the (010) ordered Mg0.5Zn0.5As2 surface in #22 was studied in DFT-r2SCAN, where its surface energy equals 0.59 J/m².
Within derived from HSE06, and from the study of doping limits (r2SCAN+rVV10, against HSE06's band edges), NaInGeSe4 in #82 is found to have a span between the two doping limits of 0.94 eV.